According to DFT-PBE, Mo4NiSiB2 (I4/mcm, No. 140) has a density of 8.46 g/cm³, an energy above competing phases of 68 meV/atom, a cohesive energy of 6.26 eV/atom and a states at Fermi level of 0.71 per eV per atom.

According to DFT (r2SCAN), MnThSe3 (Cmcm) has a density of 7.17 g/cm³, an energy above competing phases of 7 meV/atom and a cohesive energy of 4.94 eV/atom.

According to r²SCAN+rVV10, Ag2PbP2 (Cmcm, No. 63) has a density of 7.55 g/cm³, an energy above competing phases of 101 meV/atom, a cohesive energy of 3.24 eV/atom and a states at Fermi level of 0.40 per eV per atom.

According to r²SCAN+rVV10, TlPdBr3 (Cmcm, No. 63) has a density of 6.84 g/cm³, an energy above competing phases of 24 meV/atom and a cohesive energy of 2.85 eV/atom.